1. Mg6SbPN2 in P4/mmm: a calculation of effective masses (r2SCAN on HSE06's structure, without spin-orbit coupling) hole mass in the lightest direction 0.12 mₑ, hole mass in the heaviest direction 0.95 mₑ, holes' distance to the next band at their edge 0.23 eV, electrons' least distance to the next band, among the states near their edge 0.00 eV, holes' least distance to the next band, among the states near their edge 0.17 eV, distance from the electrons' edge to the other spin's 0.00 eV
2. GaAlSnO5 in C2/m: a calculation of effective masses (r2SCAN on HSE06's structure, without spin-orbit coupling) hole mass in the lightest direction 5.71 mₑ, hole mass in the heaviest direction 10.14 mₑ, holes' distance to the next band at their edge 0.30 eV, electrons' least distance to the next band, among the states near their edge 1.67 eV, holes' least distance to the next band, among the states near their edge 0.09 eV
3. LiCuO in I4/mmm: a calculation of effective masses (r2SCAN on HSE06's structure, without spin-orbit coupling) hole mass in the lightest direction 3.73 mₑ, hole mass in the heaviest direction 4.12 mₑ, holes' distance to the next band at their edge 0.56 eV, electrons' least distance to the next band, among the states near their edge 1.14 eV, holes' least distance to the next band, among the states near their edge 0.46 eV
4. Th2AsON in P3m1: a calculation of effective masses (r2SCAN on HSE06's structure, without spin-orbit coupling) hole mass in the lightest direction 0.82 mₑ, hole mass in the heaviest direction 1.79 mₑ, holes' distance to the next band at their edge 0.00 eV, electrons' least distance to the next band, among the states near their edge 1.55 eV, holes' least distance to the next band, among the states near their edge 0.00 eV, mean mass of the heavier carrier in r2SCAN 1.00 mₑ
5. Sr2ZnTeO6 in C2/m: a calculation of effective masses (r2SCAN on HSE06's structure, without spin-orbit coupling) hole mass in the lightest direction 1.26 mₑ, hole mass in the heaviest direction 3.29 mₑ, holes' distance to the next band at their edge 0.33 eV, electrons' least distance to the next band, among the states near their edge 3.88 eV, holes' least distance to the next band, among the states near their edge 0.03 eV
6. YAgTe2 in P-421m: a calculation of effective masses (r2SCAN on HSE06+D3's structure, without spin-orbit coupling) hole mass in the lightest direction 0.33 mₑ, hole mass in the heaviest direction 0.47 mₑ, holes' distance to the next band at their edge 0.19 eV, electrons' least distance to the next band, among the states near their edge 0.13 eV, holes' least distance to the next band, among the states near their edge 0.15 eV, mean mass of the heavier carrier in r2SCAN 0.56 mₑ
7. chalcopyrite CaGeN2: a calculation of effective masses (r2SCAN on LDA's structure, without spin-orbit coupling) hole mass in the lightest direction 0.48 mₑ, hole mass in the heaviest direction 1.88 mₑ, density-of-states mass of the holes 1.14 mₑ, holes' distance to the next band at their edge 0.78 eV, holes' least distance to the next band, among the states near their edge 0.68 eV
8. Cu2ZnSnSe3S in P1: a calculation of effective masses (r2SCAN on HSE06's structure, without spin-orbit coupling) hole mass in the lightest direction 0.44 mₑ, hole mass in the heaviest direction 1.30 mₑ, holes' distance to the next band at their edge 0.07 eV, electrons' least distance to the next band, among the states near their edge 1.69 eV, holes' least distance to the next band, among the states near their edge 0.01 eV, mean mass of the heavier carrier in r2SCAN 0.71 mₑ
9. ScSeBr in P21/m: a calculation of effective masses (r2SCAN on HSE06+D3's structure, without spin-orbit coupling) hole mass in the lightest direction 0.56 mₑ, hole mass in the heaviest direction 3.59 mₑ, holes' distance to the next band at their edge 0.51 eV, electrons' least distance to the next band, among the states near their edge 0.00 eV, holes' least distance to the next band, among the states near their edge 0.07 eV
10. SrCdSnO4 in P2/m: a calculation of effective masses (r2SCAN on HSE06's structure, without spin-orbit coupling) hole mass in the lightest direction 1.96 mₑ, hole mass in the heaviest direction 10.48 mₑ, holes' distance to the next band at their edge 0.31 eV, electrons' least distance to the next band, among the states near their edge 1.92 eV, holes' least distance to the next band, among the states near their edge 0.03 eV
11. HfSe2 in P-3m1: a calculation of effective masses (r2SCAN on HSE06+D3's structure, without spin-orbit coupling) hole mass in the lightest direction 0.17 mₑ, hole mass in the heaviest direction 1.56 mₑ, holes' distance to the next band at their edge 0.16 eV, electrons' least distance to the next band, among the states near their edge 2.77 eV, holes' least distance to the next band, among the states near their edge 0.08 eV
12. CaZn3O4 in I-42m: a calculation of effective masses (r2SCAN on HSE06's structure, without spin-orbit coupling) hole mass in the lightest direction 2.28 mₑ, hole mass in the heaviest direction 3.63 mₑ, holes' distance to the next band at their edge 0.07 eV, electrons' least distance to the next band, among the states near their edge 3.53 eV, holes' least distance to the next band, among the states near their edge 0.00 eV
13. InGaO3 in R-3: a calculation of effective masses (r2SCAN on HSE06's structure, without spin-orbit coupling) hole mass in the lightest direction 2.10 mₑ, hole mass in the heaviest direction 3.07 mₑ, holes' distance to the next band at their edge 0.21 eV, electrons' least distance to the next band, among the states near their edge 3.90 eV, holes' least distance to the next band, among the states near their edge 0.03 eV, distance from the electrons' edge to the other spin's 0.00 eV
14. CdGaPS in Pmn21: a calculation of effective masses (r2SCAN on HSE06's structure, without spin-orbit coupling) hole mass in the lightest direction 0.18 mₑ, hole mass in the heaviest direction 24.41 mₑ, holes' distance to the next band at their edge 0.08 eV, electrons' least distance to the next band, among the states near their edge 0.61 eV, holes' least distance to the next band, among the states near their edge 0.04 eV, mean mass of the heavier carrier in r2SCAN 0.40 mₑ
15. Cd3AsSeCl in Cm: DFT (r2SCAN) hole mass in the lightest direction 0.17 mₑ, hole mass in the heaviest direction 4.70 mₑ, density-of-states mass of the holes 1.10 mₑ, holes' distance to the next band at their edge 0.90 eV, holes' least distance to the next band, among the states near their edge 0.53 eV, distance from the holes' edge to the other spin's 0.00 eV
16. Cd5S4Br2 in P-4m2: a calculation of effective masses (r2SCAN on HSE06+D3's structure, without spin-orbit coupling) hole mass in the lightest direction 1.05 mₑ, hole mass in the heaviest direction 3.22 mₑ, holes' distance to the next band at their edge 0.00 eV, electrons' least distance to the next band, among the states near their edge 0.96 eV, holes' least distance to the next band, among the states near their edge 0.00 eV